## wurtzite MgTe (P63mc), started as Cmc21
HSE06@PBE results
theoretical E$_{gap}$: 3.28 eV
measured: band gap = 3.49 eV (β, wurtzite, direct)

## Sc2InAlN4 (I-4m2), +0.8% biaxial strain in the (100) plane
PBE0 results
theoretical E$_{gap}$: 3.29 eV

## Cu2CdSnO4 (P-3m1), -0.8% biaxial strain in the (11-20) plane
r²SCAN results
theoretical E$_{gap}$: 0.00 eV

## Ni$_7$Al$_2$Ga$_2$ (P$\bar{6}$m2, No. 187), -3% biaxial strain in the (0001) plane
GGA-PBE results
theoretical E$_{gap}$: 0.00 eV